Computed values

Calculations on a Mg substitutional on Al neighboring a H interstitial defect in Al1 N1 (charge -1, spin 1/2, about Cs symmetry, nucleus: N with 4 Al at 1.87 to 1.92 Å and 1 H at 2.14 Å, 2.14 Å from the atom with the most spin) with hybrid DFT (HSE06) (remark: this charge is never the stable one) yield a nitrogen-14 hyperfine interaction tensor eigenvalue closest to zero of 8.26 MHz, an intermediate-magnitude principal value of the ¹⁴N hyperfine tensor of 8.26 MHz, a largest-magnitude principal value of the ¹⁴N hyperfine tensor of 16.9 MHz and a part of the ¹⁴N hyperfine constant a_iso due to core-electron spin polarization of -2.49 MHz.

Calculations on Co on B's site in BN (space group F-43m) (charge -1, spin 3/2, about Td symmetry, nucleus: N with 4 B at 1.56 to 1.58 Å, 3.0 Å from the atom with the most spin, mean of 12 alike) with hybrid DFT (HSE06) yield a nitrogen-14 hyperfine interaction tensor eigenvalue closest to zero of 0.09 MHz, an intermediate-magnitude principal value of the ¹⁴N hyperfine tensor of 0.17 MHz, a largest-magnitude principal value of the ¹⁴N hyperfine tensor of 0.73 MHz and a part of the ¹⁴N hyperfine constant a_iso due to core-electron spin polarization of -0.07 MHz.

With hybrid DFT (HSE06), we obtain for a Sc substitutional on Ga neighboring a N self-interstitial in Ga1 N1 (charge +1, spin 1, about Cs symmetry, nucleus: N with 1 N at 1.26 Å, 2 Ga at 1.98 Å and 1 Sc at 2.59 Å, part of the defect, 1.26 Å from the atom with the most spin) a nitrogen-14 hyperfine interaction tensor eigenvalue closest to zero of -9.11 MHz, an intermediate-magnitude principal value of the ¹⁴N hyperfine tensor of 11.0 MHz, a largest-magnitude principal value of the ¹⁴N hyperfine tensor of 31.7 MHz and a part of the ¹⁴N hyperfine constant a_iso due to core-electron spin polarization of -19.7 MHz.

Calculations on a B substitutional on Si neighboring a Mg substitutional on Si in beta-Si3N4 (charge 0, spin 1/2, about C1 symmetry, nucleus: N with 2 Si at 1.63 to 1.66 Å and 1 Mg at 1.95 Å, 2.63 Å from the atom with the most spin) with hybrid DFT (HSE06) yield a nitrogen-14 hyperfine interaction tensor eigenvalue closest to zero of 2.20 MHz, an intermediate-magnitude principal value of the ¹⁴N hyperfine tensor of 2.37 MHz, a largest-magnitude principal value of the ¹⁴N hyperfine tensor of 9.70 MHz and a part of the ¹⁴N hyperfine constant a_iso due to core-electron spin polarization of -2.22 MHz.

With hybrid DFT (HSE06), we obtain for an Al substitutional on Si neighboring an O-on-N antisite in orthorhombic N2 O1 Si2 (space group Cmc21) (charge +1, spin 1/2, about C1 symmetry, nucleus: N with 2 Si at 1.70 to 1.71 Å and 1 Al at 1.78 Å, 2.87 Å from the atom with the most spin) a nitrogen-14 hyperfine interaction tensor eigenvalue closest to zero of 2.97 MHz, an intermediate-magnitude principal value of the ¹⁴N hyperfine tensor of 3.14 MHz, a largest-magnitude principal value of the ¹⁴N hyperfine tensor of 12.3 MHz and a part of the ¹⁴N hyperfine constant a_iso due to core-electron spin polarization of -2.94 MHz.